[PBE+D3(BJ)] MoSeTe (P-3m1), sheet, 2 layers: nearest-neighbor distance averaged over all atoms = 2.599 angstrom, thickness d from the bottommost to the topmost atom = 10.27 angstrom, mean layer spacing = 6.849 angstrom
[DFT-r2SCAN] cubic LiLu2Pt (110) surface (Fm-3m), film 9.6 angstroms in thickness: nearest-neighbor distance averaged over all atoms = 2.905 angstrom, film thickness t from the outermost nuclear positions = 10.09 angstrom, shortest interatomic contact = 2.734 angstrom
[DFT-PBEsol] cubic AgCdSb (110) surface (F-43m), film 11.6 angstroms in thickness: nearest-neighbor distance averaged over all atoms = 2.800 angstrom, film thickness t from the outermost nuclear positions = 9.501 angstrom, shortest interatomic contact = 2.729 angstrom
[DFT-PBE] orthorhombic ordered Sc0.5In0.5N (010) surface (Cmmm), film 18.3 angstroms in thickness: nearest-neighbor distance averaged over all atoms = 2.243 angstrom, film thickness t from the outermost nuclear positions = 16.18 angstrom, shortest interatomic contact = 2.116 angstrom
[DFT-PBE] CuAl2-type chromium diantimonide (101) surface, film 8.6 angstroms in thickness: nearest-neighbor distance averaged over all atoms = 2.753 angstrom, film thickness t from the outermost nuclear positions = 7.066 angstrom, shortest interatomic contact = 2.719 angstrom
[DFT-PBE] In2PSb (R3m), (11-20) surface, 4.4 Å film: nearest-neighbor distance averaged over all atoms = 2.606 angstrom, film thickness t from the outermost nuclear positions = 3.203 angstrom, shortest interatomic contact = 2.526 angstrom
[DFT-PBEsol] hexagonal GaTi2 (10-10) surface (P63/mmc), film 11.6 angstroms in thickness: nearest-neighbor distance averaged over all atoms = 2.590 angstrom, film thickness t from the outermost nuclear positions = 10.36 angstrom, shortest interatomic contact = 2.548 angstrom
[DFT-PBEsol] orthorhombic O4SiW (100) surface (Cmmm), film 9.5 angstroms in thickness: nearest-neighbor distance averaged over all atoms = 1.821 angstrom, film thickness t from the outermost nuclear positions = 8.856 angstrom, shortest interatomic contact = 1.660 angstrom
[DFT-PBE] tetragonal NNbO (110) surface (I41md), film 8.4 angstroms in thickness: nearest-neighbor distance averaged over all atoms = 1.876 angstrom, film thickness t from the outermost nuclear positions = 7.263 angstrom, shortest interatomic contact = 1.840 angstrom
[DFT-PBE] trigonal GePbSn2 (11-20) surface (P3m1), film 4.6 angstroms in thickness: nearest-neighbor distance averaged over all atoms = 2.735 angstrom, film thickness t from the outermost nuclear positions = 3.452 angstrom, shortest interatomic contact = 2.656 angstrom
[DFT-PBE] tetragonal AlCu2Ti (110) surface (P4mm), film 8.3 angstroms in thickness: nearest-neighbor distance averaged over all atoms = 2.508 angstrom, film thickness t from the outermost nuclear positions = 6.535 angstrom, shortest interatomic contact = 2.485 angstrom
[DFT-PBE] tetragonal Ba2S3 (110) surface (I41md), film 8.6 angstroms in thickness: nearest-neighbor distance averaged over all atoms = 2.675 angstrom, film thickness t from the outermost nuclear positions = 6.962 angstrom, shortest interatomic contact = 2.104 angstrom